compound  system  functional  remark  zero-point correction to the solution energy at the most stable site (from F2 gas) [eV]
additional F atom in a-WN  averaged over the simulated samples  DFT-r2SCAN  not checked against measurements; a cell of the glass isn't fully settled; a most stable site has a host atom moved to another place, and a lower one may have been missed; a learned potential made the glass  0.03